aluminum antimonide, substitutional In impurity at the Al site (InAl), neutral charge state by HSE06 (remark: its small supercell probably lowers the symmetry) -> In–Sb interatomic distance (4 closest Sb neighbours) 2.78 Å, spring constant along the In–Sb axis for each of the 4 nearest Sb atoms 5.4 eV/Å²